DD-r2SCAN predicts that tungsten on the hafnium site paired with silicon on the hafnium site in monoclinic HfO2 (overall spin moment 1 μB when the defect charge is +1, 2 μB when it is 0, metastable arrangement when it is +1) (remark: such values missed their lab check) has a PL FWHM (0 K, electron capture, initial charge +1) of 0.55 eV.

r²SCAN predicts that carbon on the oxygen site in monoclinic ZrO2 (4-fold Zr-coordinated O site, mean distance 2.21 Å, total magnetic moment 1 μB for q = -1 and 0 μB for q = -2) (remark: one charge is never the lowest (negative U); such values missed their lab check) has a PL FWHM (0 K, electron capture, initial charge -1) of 0.50 eV.

HISS gives Re on Al's site in wurtzite AlN (P63mc) (net spin 2 μB at charge +2 and 1 μB at charge +1) (remark: such values missed their lab check) a PL FWHM (0 K, electron capture, initial charge +2) of 0.47 eV and a photoluminescence linewidth at 0 K for recombination of a valence-band hole with the defect in charge state +1 of 0.47 eV.

r²SCAN predicts that Mn on B's site in BN (F-43m) (net spin 4 μB at charge 0 and 5 μB at charge -1) (remark: such values missed their lab check) has a PL FWHM (0 K, electron capture, initial charge 0) of 0.58 eV and a photoluminescence linewidth at 0 K for recombination of a valence-band hole with the defect in charge state -1 of 0.55 eV.

HSE06 gives Al on C's site in 4H-SiC (P63mc) (on the quasi-cubic site of C, net spin 1 μB at charge +2 and 2 μB at charge +1, in a metastable form at charge +1) (remark: the same atoms are lower as another defect; the spin is unsure; a lower electronic state was found; such values missed their lab check) a PL FWHM (0 K, electron capture, initial charge +2) of 0.35 eV.

r²SCAN gives indium at a substitutional site paired with indium at a substitutional site in diamond cubic Si (μ_tot(q = 0) = 0 μB, μ_tot(q = -1) = 1 μB) (remark: such values missed their lab check) a photoluminescence linewidth at 0 K for recombination of a valence-band hole with the defect in charge state -1 of 0.11 eV.

DD-r2SCAN predicts that nickel on the lanthanum site in A-La2O3 (μ_tot(q = +1) = 4 μB, μ_tot(q = 0) = 3 μB) (remark: the same atoms are lower as another defect; such values missed their lab check) has a PL FWHM (0 K, electron capture, initial charge +1) of 0.48 eV.

HISS predicts that a hydrogen interstitial defect paired with titanium on the silicon site in β-Si3N4 (overall spin moment 1 μB when the defect charge is -2, 0 μB when it is -3, metastable arrangement when it is -2) (remark: a lower electronic state was found; the pair isn't bound at some charges; such values missed their lab check) has a photoluminescence linewidth at 0 K for recombination of a valence-band hole with the defect in charge state -3 of 0.68 eV.

HSE06 gives a platinum interstitial defect in sapphire (Al2O3) (μ_tot(q = +4) = 0 μB, μ_tot(q = +3) = 1 μB) (remark: the same atoms are lower as another defect; an unsure charge correction; such values missed their lab check) a PL FWHM (0 K, electron capture, initial charge +4) of 0.88 eV.